Calculated properties

## the reaction CH3C(C)C(C)CH3* → CH3C(C)C(C)CH2* + H* on Ru(0001)
harmonic transition-state theory on rev-vdW-DF2 results
remark: this method missed its lab check on barriers
log10 k$_{fwd}$ (s⁻¹) at 200 °C: 6.2
log10 k$_{fwd}$ (s⁻¹) at 300 °C: 7.3
log10 k$_{fwd}$ (s⁻¹) at 400 °C: 8.2
log10 of the reverse rate coefficient in s⁻¹ per surface site at 300 °C, for unit coverages of the reacting species: 6.0

## bond scission of adsorbed Ir(C$_{2}$H$_{5}$)(CO)$_{3}$ that gives Ir(C$_{2}$H$_{4}$)(CO)$_{3}$* and H* on iridium (111)
harmonic transition-state theory on RPBE//rev-vdW-DF2 results
remark: a ligand is bound by another atom than usual; only an estimate, as no saddle converged; further bonds break past the saddle
log10 k$_{fwd}$ (s⁻¹) at 200 °C: 7.4
log10 k$_{fwd}$ (s⁻¹) at 300 °C: 8.3
log10 k$_{fwd}$ (s⁻¹) at 400 °C: 8.9
log10 of the reverse rate coefficient in s⁻¹ per surface site at 300 °C, for unit coverages of the reacting species: 6.1

## the reaction Ta((CH3)3CN)(NH2)* → Ta((CH3)3CN)* + NH2* on N-terminated ε-TaN(10-11)
harmonic transition-state theory on r²SCAN+rVV10//rev-vdW-DF2 results
remark: the same calculation in rev-vdW-DF2 missed its lab check on barriers
log10 k$_{fwd}$ (s⁻¹) at 200 °C: 1.8
log10 k$_{fwd}$ (s⁻¹) at 300 °C: 3.8
log10 k$_{fwd}$ (s⁻¹) at 400 °C: 5.2
log10 of the reverse rate coefficient in s⁻¹ per surface site at 300 °C, for unit coverages of the reacting species: 6.1

## surface reaction SiBrCl(a) → SiCl(a) + Br(a) on the Si termination of hexagonal MoSi$_{2}$(10$\bar{1}$1)
harmonic transition-state theory on optB88-vdW//rev-vdW-DF2 results
remark: the same calculation in rev-vdW-DF2 missed its lab check on barriers; the surface itself rearranges
log10 k$_{fwd}$ (s⁻¹) at 200 °C: 8.7
log10 k$_{fwd}$ (s⁻¹) at 300 °C: 9.4
log10 k$_{fwd}$ (s⁻¹) at 400 °C: 9.9
log10 of the reverse rate coefficient in s⁻¹ per surface site at 300 °C, for unit coverages of the reacting species: 5.7

## CH$_{3}$CH$_{2}$CH_ads → CH$_{3}$CH$_{2}$C_ads + H_ads on silicon-terminated TaSi$_{2}$(10$\bar{1}$2)
harmonic transition-state theory on r²SCAN+rVV10//rev-vdW-DF2 results
remark: the same calculation in rev-vdW-DF2 missed its lab check on barriers
log10 k$_{fwd}$ (s⁻¹) at 200 °C: 9.2
log10 k$_{fwd}$ (s⁻¹) at 300 °C: 9.9
log10 k$_{fwd}$ (s⁻¹) at 400 °C: 10.4
log10 of the reverse rate coefficient in s⁻¹ per surface site at 300 °C, for unit coverages of the reacting species: 6.6

## bond scission of adsorbed MoN(CO) that gives Mo(CO)* and N* on molybdenum (110)
harmonic transition-state theory on r²SCAN+rVV10//rev-vdW-DF2 results
remark: the same calculation in rev-vdW-DF2 missed its lab check on barriers
log10 k$_{fwd}$ (s⁻¹) at 200 °C: 6.4
log10 k$_{fwd}$ (s⁻¹) at 300 °C: 7.5
log10 k$_{fwd}$ (s⁻¹) at 400 °C: 8.3
log10 of the reverse rate coefficient in s⁻¹ per surface site at 300 °C, for unit coverages of the reacting species: 11.4

## CFCO* dissociation into CF* and CO* on Rh(211)
harmonic transition-state theory on RPBE//rev-vdW-DF2 results
log10 k$_{fwd}$ (s⁻¹) at 200 °C: 7.1
log10 k$_{fwd}$ (s⁻¹) at 300 °C: 8.3
log10 k$_{fwd}$ (s⁻¹) at 400 °C: 9.2
log10 of the reverse rate coefficient in s⁻¹ per surface site at 300 °C, for unit coverages of the reacting species: -4.9

## elementary step MoO$_{2}$(NH$_{3}$)Cl* → MoO$_{2}$(HCl)(NH$_{2}$)* on β-Mo$_{2}$N(001) with Mo/N termination
harmonic transition-state theory on optB88-vdW//rev-vdW-DF2 results
remark: the same calculation in rev-vdW-DF2 missed its lab check on barriers; only an estimate, as no saddle converged
log10 k$_{fwd}$ (s⁻¹) at 200 °C: -2.5
log10 k$_{fwd}$ (s⁻¹) at 300 °C: 0.3
log10 k$_{fwd}$ (s⁻¹) at 400 °C: 2.3

## the reaction IrF* → Ir* + F* on Al/Ir-terminated IrAl(110)
harmonic transition-state theory on rev-vdW-DF2 results
remark: this method missed its lab check on barriers
log10 k$_{fwd}$ (s⁻¹) at 200 °C: 1.7
log10 k$_{fwd}$ (s⁻¹) at 300 °C: 3.6
log10 k$_{fwd}$ (s⁻¹) at 400 °C: 4.9
log10 of the reverse rate coefficient in s⁻¹ per surface site at 300 °C, for unit coverages of the reacting species: 5.0